Computed values

formula	space group	theory	result
Mn2Si4O11	P-1, No. 2	r2SCAN+U	energy above hull 80 meV/atom; density 3.37 g/cm³
LaPd5Sn	P4/mmm, No. 123	r2SCAN	electrons per atom (filled shells, La 5d) 2.2; band centre from the Fermi level (filled shells, La 5d) -3.08 eV; electrons per atom (filled shells, La 4f) 0.2; band centre from the Fermi level (filled shells, La 4f) -2.71 eV; electrons per atom (filled shells, Pd 4d) 9.3; band centre from the Fermi level (filled shells, Pd 4d) -3.04 eV
Ba6AgZn5	Cmmm, No. 65	r2SCAN	daylight through a 10 nm film 36 %; width of hyperbolic range 0.00 eV; mean interband ε2 from 800 to 2500 nm 20
CsZnBe2F8	R-3	r2SCAN	calculated least direct gap 0.10 eV
Ti4NbIr3	Pmmm, No. 47	r2SCAN	volume 15.2 Å³/atom
RbClF6	R-3, No. 148	r2SCAN	energy above hull 0.0 meV/atom; cohesive energy 2.19 eV/atom; density 3.20 g/cm³
Sr2FeRhO6	R-3, No. 148	HSE06	calculated band gap 0.14 eV
RbKUO4	I4mm, No. 107	r2SCAN	electrons per atom (filled shells, U 5f) 2.5; band centre from the valence band top (filled shells, U 5f) -1.90 eV; electrons per atom (filled shells, O 2p) 4.7; band centre from the valence band top (filled shells, O 2p) -2.09 eV
Ni3As2Se2	C2/m, No. 12	r2SCAN	interband ε2 (3 eV) 13; interband ε2 (5 eV) 5.9
C24H34Cl2N4NiO4P2S4	P-1, No. 2	r2SCAN+rVV10	nearest neighbours (N–H) 1.02 Å; nearest neighbours (H–C) 1.08 Å; nearest neighbours (N–C) 1.32 Å; nearest neighbours (C–C) 1.39 Å; nearest neighbours (C–O) 1.45 Å; nearest neighbours (P–O) 1.58 Å
BaAg5Al7	Imm2, No. 44	r2SCAN	resistivity times mean free path along worst axis 22.1 ×10⁻¹⁶ Ω m²
Cs4Cu6S5	P31m, No. 157	r2SCAN+rVV10	energy above hull 33 meV/atom; cohesive energy 3.63 eV/atom; density 3.87 g/cm³
ScNb6Sn5	R-3m	r2SCAN	unscreened plasma energy of free electrons 1.88 eV; least unscreened plasma energy over polarisations 1.11 eV; lowest plasmon 17.50 eV; sunlight absorbed by an opaque piece 45 %; daylight through a 10 nm film 24 %; width of hyperbolic range 0.00 eV
schuetteite (Hg3O2(SO4))	P3_121, No. 152	r2SCAN+rVV10	electron effective mass 0.36 m_e
Mn3FeCr8O16	Cm	r2SCAN+U	site moments (Fe) -3.33 μB
AgGaGeS4	I-4, No. 82	r2SCAN	field gradient Vzz (Ag) 4.78 ×10²¹ V/m²; field gradient's asymmetry (Ag) 0.00; field gradient Vzz (Ga) -0.057 ×10²¹ V/m²; field gradient's asymmetry (Ga) 0.00; quadrupole coupling size (Ga) 0.237 MHz; highest NQR line (Ga) 0.118 MHz
Mg3RuPd2Sn3	P-62m, No. 189	r2SCAN	bulk modulus 99 GPa
Li2TlLaO4	I-42m, No. 121	r2SCAN	quadrupole coupling size (O) 5.03 MHz; highest NQR line (O) 1.51 MHz
Ni7Sn3	C2/m, No. 12	r2SCAN	absorption of a small sphere in water (400 to 700 nm) 22 μm²/μm³; absorption of a small sphere in water (700 to 1350 nm) 4.4 μm²/μm³
KNaNp2Br8	P-1, No. 2	r2SCAN+rVV10	hole mass (at 6° from c) 2.1 m_e; hole mass (at 17° from the normal to the ac plane) 12 m_e; hole mass (at 15° from a) 48 m_e
AgTaP2O6(P2O7)	P212121	r2SCAN	distance to the next valence band 0.00 eV
NiSe2	C2/m, No. 12	HSE06	sizes of the largest moments within atomic spheres (Ni) 1.23 μB
Zr2NbFe5B2	P4/mbm, No. 127	r2SCAN	quadrupole coupling size (Nb) 5.56 MHz; highest NQR line (Nb) 0.927 MHz; field gradient Vzz (B) -0.02 ×10²¹ V/m²
MnNpI6	P-31m, No. 162	r2SCAN+U+rVV10	distance to the next valence band of its spin 0.00 eV